DFT results

Calculations on Ti4Zn2AlGa5 (Cm) with r2SCAN+D3(BJ)-ATM (remark: doubtful: it includes the strain energy of another functional's geometry) yield an energy of mixing from Ti2ZnAl3 and Ti2ZnGa3 in the Cmmm structure of -2.457 meV/atom.